Computed values

According to r2SCAN, tetragonal Rh2Y3B2N3 (I4/mmm, no. 139) has an ε″ (interband, 0.5 eV) of 8.4, an ε″ (interband, 0.75 eV) of 5.8, an ε″ (interband, 1 eV) of 28, an ε″ (interband, 1.25 eV) of 21, an ε″ (interband, 1.5 eV) of 9.2 and an ε″ (interband, 2 eV) of 6.3.
At the r2SCAN level, tetragonal ZrMg14Sc (P4/mmm, no. 123) shows an ε″ (interband, 0.5 eV) of 76, an ε″ (interband, 0.75 eV) of 79, an ε″ (interband, 1 eV) of 59, an ε″ (interband, 1.25 eV) of 43, an ε″ (interband, 1.5 eV) of 39 and an ε″ (interband, 2 eV) of 20.
According to r2SCAN, monoclinic TiY5As6 (C2/m, no. 12) has an ε″ (interband, 3 eV) of 11 and an ε″ (interband, 5 eV) of 8.9.
According to r2SCAN, orthorhombic PtIrGe2 (Pmn21, no. 31) has an ε″ (interband, 3 eV) of 17 and an ε″ (interband, 5 eV) of 13.